DFT results

With r²SCAN + one-dimensional multiphonon theory with HSE06 coupling, we obtain for Al on Ga's site next to interstitial O in InGaZnO4 (P2/m) (with its cations ordered, net spin 1 μB at charge -1 and 0 μB at charge -2, in a metastable form at charge -2) (remark: one charge is never the lowest (negative U); the pair isn't bound at some charges; one vibration describes it poorly; from an extrapolated curve; other routes probably dominate; such values missed their lab check badly, and real capture can be far faster) a hole capture cross section by direct multiphonon emission at 300 K for the defect in charge state -2 of 6.2e-15 cm².